Calculated properties

Compound & Space group & System & Theory & Result & measured \\
\hline
Zn₂SiO₄-II & - & Nb_Si center, on 1 of 4 sublattice sites & r²SCAN & a 7.098 Å; unit-cell edge length c 6.625 Å; volume change per atom 5.375 % & - \\
trigonal V₂TiHf₂S₁₀ & P-3m1, #164 & Bi_V center, on 1 of 6 sublattice sites & r2SCAN+rVV10 & a 3.524 Å; unit-cell edge length c 28.64 Å; average distance from the dopant site to its 6 nearest neighbors 2.741 Å; volume change per atom 3.591 % & - \\
ScZr2Fe & P4mm & Hf substituting for Zr (13-fold site), 1 in 16 & r²SCAN & a 3.177 Å; unit-cell edge length c 7.745 Å; average distance from the dopant site to its 13 nearest neighbors 3.003 Å; volume change per atom -0.189 % & - \\
tetragonal In₂CuNb & P4/mmm, #123 & - & r²SCAN & a 4.236 Å; unit-cell edge length c 4.010 Å & - \\
K5PdO2I & P4/mmm & - & r²SCAN & a 5.301 Å; unit-cell edge length c 9.236 Å & - \\
orthorhombic CuNi₆Fe₅ & Cmmm, #65 & Au_Ni center (next to 2 Cu, 6 Fe and 4 Ni), on 1 of 18 sublattice sites & GGA-PBEsol & a 3.522 Å; b lattice parameter 10.63 Å; unit-cell edge length c 7.052 Å; average distance from the dopant site to its 12 nearest neighbors 2.566 Å; volume change per atom 1.873 % & - \\
rhombohedral Zr₂Al₄C₅ & R-3m, #166 & Pt_Al center (site 2 of 2), dopant: Pt, 25% & r²SCAN & a 3.349 Å; unit-cell edge length c 41.41 Å; average distance from the dopant site to its 4 nearest neighbors 2.090 Å; volume change per atom 1.338 % & - \\
orthorhombic Ti₃NbO₈ & Pmm2, #25 & - & r²SCAN & a 3.855 Å; b lattice parameter 6.068 Å; unit-cell edge length c 8.933 Å & - \\
tetragonal Au₆Pd & P4/mmm, #123 & - & r²SCAN & a 4.008 Å; unit-cell edge length c 8.055 Å; ρ_calc 16.53 g/cm3; average nearest-neighbor distance ⟨dNN⟩ 2.806 Å; mean interatomic distance between gold and its 8 nearest neighbouring atoms 2.835 Å & - \\
orthorhombic AuTi₃N & Cmcm, #63 & - & r²SCAN & a 3.084 Å; b lattice parameter 10.94 Å; unit-cell edge length c 8.362 Å & - \\
tetragonal Al₂CS & P-4m2, #115 & Hg_Al center, on 1 of 16 sublattice sites & r²SCAN & a 3.461 Å; unit-cell edge length c 5.184 Å; average distance from the dopant site to its 2 nearest neighbors 2.272 Å; volume change per atom 2.390 % & - \\
triclinic In₂Se₅ & P1, #1 & S_Se center (site 4 of 5), on 1 of 20 sublattice sites & r2SCAN+D3(BJ) & a 4.100 Å; b lattice parameter 8.021 Å; unit-cell edge length c 12.20 Å; average distance from the dopant site to its 2 nearest neighbors 2.330 Å; volume change per atom -0.636 % & - \\
Gd3YO6 & R-3 & - & GGA-PBEsol & a 9.656 Å; unit-cell edge length c 11.33 Å & - \\
monoclinic CdMg₂Se₃ & Cc, #9 & - & r²SCAN & a 7.355 Å; b lattice parameter 12.74 Å; unit-cell edge length c 7.360 Å & - \\
CaNi2Ga2 & Fmmm & - & GGA-PBEsol & a 5.733 Å; b lattice parameter 5.740 Å; unit-cell edge length c 9.833 Å; ρ_calc 6.095 g/cm3; average nearest-neighbor distance ⟨dNN⟩ 2.508 Å; mean interatomic distance between gallium and its 4 nearest neighbouring atoms 2.410 Å & - \\
Ba2BiTaO6 & R-3 & Gd substituting for Ba, 1 in 8 & GGA-PBEsol & a 6.097 Å; unit-cell edge length c 14.42 Å; average distance from the dopant site to its 3 nearest neighbors 2.315 Å; volume change per atom -0.319 % & - \\
rhombohedral AlSc₆N₇ & R-3, #148 & - & r²SCAN & a 8.314 Å; unit-cell edge length c 7.700 Å & - \\
orthorhombic ordered Mg₂.₅Zn₀.₅Ag & Pbam, #55 & Ni_Zn center, on 1 of 4 sublattice sites & r²SCAN & a 5.835 Å; b lattice parameter 11.17 Å; unit-cell edge length c 4.566 Å; average distance from the dopant site to its 8 nearest neighbors 2.699 Å; volume change per atom -1.325 % & - \\
rhombohedral BiCu₂KCl₆ & R-3, #148 & - & r²SCAN & a 6.896 Å; unit-cell edge length c 21.02 Å & - \\
monoclinic ordered Si₀.₅Ge₀.₅ & Cm, #8 & - & r²SCAN & a 13.01 Å; b lattice parameter 3.926 Å; unit-cell edge length c 5.544 Å; ρ_calc 3.917 g/cm3; average nearest-neighbor distance ⟨dNN⟩ 2.379 Å; interaxial angle β in the conventional cell 115.2 degrees & - \\
In3NPAs & Cm & - & r²SCAN & a 13.24 Å; b lattice parameter 4.008 Å; unit-cell edge length c 11.22 Å & - \\
cubic AlAu₄ & P2₁3, #198 & - & r²SCAN & a 6.977 Å; ρ_calc 15.93 g/cm3; average nearest-neighbor distance ⟨dNN⟩ 2.679 Å; shortest interatomic distance 2.602 Å & a = 6.92 Å (β', cP20); AlAu4 (cubic): density 16.38 g/cm³ (X-ray density from lattice constant) \\
tetragonal InPd₄Ca₂Sb₃ & P-4m2, #115 & - & r²SCAN & a 4.479 Å; unit-cell edge length c 11.09 Å & - \\
trigonal ZnAg₇Au₃ & P3, #143 & - & r²SCAN & a 5.726 Å; unit-cell edge length c 6.960 Å & - \\
rhombohedral Ni₂FeGeO₆ & R3, #146 & Sb_Ge center, on 1 of 4 sublattice sites & r²SCAN & a 4.986 Å; unit-cell edge length c 13.59 Å; average distance from the dopant site to its 6 nearest neighbors 1.983 Å; volume change per atom 2.401 % & - \\
hexagonal AuZr₄N₃ & P6₃/mmc, #194 & - & r²SCAN & a 3.269 Å; unit-cell edge length c 24.62 Å & - \\
Pt₃Nb & - & slab cut parallel to the (100) plane, thickness: approx. 9 Å & GGA-PBEsol & a 4.872 Å; b lattice parameter 5.541 Å; average nearest-neighbor distance ⟨dNN⟩ 2.684 Å; thickness excluding van der Waals radii 6.880 Å & - \\
tetragonal NiCuZr₄ & I422, #97 & - & r²SCAN & a 6.568 Å; unit-cell edge length c 5.183 Å; ρ_calc 7.235 g/cm3; average nearest-neighbor distance ⟨dNN⟩ 2.720 Å; mean interatomic distance between nickel and its 10 nearest neighbouring atoms 2.746 Å & - \\
hexagonal Ni₃Mn & P6₃/mmc, #194 & - & r²SCAN & a 5.046 Å; unit-cell edge length c 4.088 Å; ρ_calc 8.511 g/cm3; average nearest-neighbor distance ⟨dNN⟩ 2.481 Å; shortest interatomic distance 2.468 Å & - \\
monoclinic SnCuAg₂ & Pm, #6 & - & r²SCAN & a 5.861 Å; b lattice parameter 4.604 Å; unit-cell edge length c 10.28 Å; interaxial angle β in the conventional cell 90.75 degrees & - \\
4H-SnS₂ & - & Pb_Sn center, on 1 of 8 sublattice sites & r2SCAN+rVV10 & a 3.679 Å; unit-cell edge length c 11.92 Å; average distance from the dopant site to its 6 nearest neighbors 2.650 Å; volume change per atom 0.816 % & - \\
tetragonal Al₃GaZn₄Y₂ & P-4m2, #115 & Cd_Ga center, on 1 of 4 sublattice sites & r²SCAN & a 4.134 Å; unit-cell edge length c 10.74 Å; average distance from the dopant site to its 4 nearest neighbors 2.623 Å; volume change per atom 0.991 % & - \\